DFT results

optB88-vdW predicts that MnCoIrSn intermetallic (#47) (remark: doubtful: it includes the strain energy of another functional's geometry) has an energy of formation of -0.02 eV per atom.

HSE06 hybrid DFT predicts that Ba3Al2MoO9 (barium aluminum molybdenum oxide) (#164) (under 2 GPa pressure) has a computed band gap of 3.20 eV.

rVV10 gives PN2F5 (#1) (under 3 GPa pressure) a density of 2.442 g/cm³, a mean distance to the nearest neighbour of 1.458 Å, a shortest distance from F to its first shell of neighbours of 1.560 Å and a longest distance from F to its first shell of neighbours of 1.606 Å.

DFT (PBEsol) gives Ga7P5As2 (R3m) (remark: doubtful) a mean electronic relative permittivity of 11.41, a mean lattice thermal conductivity at 300 K of 34.25 W/(m K), a lattice thermal conductivity across the c axis at 300 K of 38.73 W/(m K), a lattice thermal conductivity along the c axis at 300 K of 25.29 W/(m K), a mean lattice thermal conductivity at 300 K with a single isotope of each element of 35.62 W/(m K) and a long-wavelength refractive index (mean over directions) of 3.378.

DFT-LDA gives Cr3Si-type RhNb3 a density of states within about 0.2 eV of the Fermi level of 0.794 states/eV per atom.

GFN1-xTB (tight binding) predicts that Ti6O (titanium oxide) (#162) (+2.4% uniaxial deformation along [0001]) has an energy relative to the unstrained cell of 5.652 meV/atom and a uniaxial stress, positive in tension of 4.000 GPa.

MACE-MPA-0 (machine-learned potential) gives Mo4WRu3 (P4/mmm) (remark: doubtful: the cell is unstable against strain in DFT) an elastic constant C11 of 203.0 GPa, an elastic constant C12 of 328.3 GPa, an elastic constant C13 of 208.3 GPa, an elastic constant C33 of 320.4 GPa and an elastic constant C44 of 61.82 GPa.

mBEEF gives PbSnCa6NF (#216) a hole mass (harmonic mean over directions) of 0.107 m_e and an energy of mixing from Ca6Pb2NF and Ca6Sn2NF in the Fm-3m structure of 0.724 meV/atom.

r2SCAN meta-GGA predicts that HgBe4S5 (mercury beryllium sulfide) (#119) (under uniaxial strain of -3% in the [110] direction, other dimensions fixed) has an energy relative to the unstrained cell of 6.253 meV/atom and a uniaxial stress, positive in tension of -4.139 GPa.

PET-OMat-S (machine-learned potential) predicts that CuGe2Te3 (#44) has a volume of 25.7 Å³ per atom.

DFT-LDA predicts that Zr2PSeS (P2/m) has a volume of 20.3 Å³ per atom.

DFT (PBEsol) predicts that LaZr2Ir2 intermetallic (#139) has an energy of formation of -0.72 eV per atom.

SCAN predicts that La2RuCu3 intermetallic (#166) has a volume of 17.9 Å³ per atom.

r2SCAN+D3(BJ) gives CaClI (#12) a computed band gap of 4.59 eV.

r2SCAN meta-GGA gives Zn2ScIn3O8 (zinc scandium indium oxide) (#166) a computed band gap of 2.41 eV.

DFT (PBEsol) predicts that ScGa2AsS3 (#8) (remark: doubtful) has a static permittivity of 11.2.

SCAN+rVV10 predicts that Ga2Al2Sb3As (#156) (remark: doubtful: the cell isn't fully relaxed) has a computed smallest direct gap of 0.215 eV.

r2SCAN meta-GGA gives Mo2Ti3Si2C7 (#160) (under biaxial strain of -2.25% in the (0001) plane) (remark: without LO-TO splitting) a top optical phonon of 825 cm⁻¹.

HSE06 hybrid DFT predicts that ordered MgS0.5Te0.5 (#156) has a lowest optical phonon at the zone centre (negative if imaginary) of 66.41 cm⁻¹.

r2SCAN meta-GGA predicts that Ru5Pt intermetallic (#189) has a resistivity at 300 K of 17.1 μΩ cm.

LDA+SOC gives MnRh2Ga intermetallic (#225) (-0.75% uniaxial deformation along [001]) a net moment of 1.02 μB per atom.

revTPSS gives Sn3Pb3Se2S4 (#1) a computed band gap of 0.51 eV.

DFT (PBEsol) predicts that ZnNaSeH (#166) (under biaxial strain of -1.5% in the (11-20) plane) has a lowest optical phonon at the zone centre (negative if imaginary) of 50.35 cm⁻¹, a mean electronic relative permittivity of 5.260 and a long-wavelength refractive index (mean over directions) of 2.293.

HSE06 hybrid DFT predicts that Cd3Hg2S4Se (#160) (under biaxial strain of +2% in the (0001) plane) has a computed band gap of 0.77 eV.